Computed values

| Formula | Symmetry | Case | Functional | Result |
|---|---|---|---|---|
| GaBiO4 | Cmmm | [100], [001] shear strain component = +2.25% | SCAN | theoretical energy gap 0.00 eV |
| Ir2CdAl | P4/mmm | - | DFT-PBEsol | mean density of states in a window of roughly ±0.2 eV centred on EF 0.348 states/eV per atom; Fermi velocity averaged over the Fermi surface 6.914 10⁵ m/s; G_VRH 85.01 GPa; isotropic Young's modulus in the Voigt–Reuss–Hill (VRH) scheme 224.6 GPa; elastic tensor component C11 317.8 GPa; elastic tensor component C12 139.9 GPa |